Computed values

We ran r²SCAN on an In atom (bonded to 6 O; 3.44 Å from the defect) at interstitial H (charge +1; as a hydroxyl; nearest metals Ga at 2.5 Å, Ga at 2.6 Å, In at 2.7 Å, In at 3.0 Å and In at 3.0 Å) in amorphous In-Ga-O with In:Ga = 1:1 (remark: not checked against measurements; a learned potential made the glass; without the cell's charged background, about 0.2 eV higher per unit of positive charge; with the core hole its sign may differ) and found that its initial-state In 1s binding-energy shift (relative to its element's mean in the defect-free film) is -0.36 eV and its initial-state In 1s binding-energy shift (relative to the same atom without the defect) is 0.15 eV.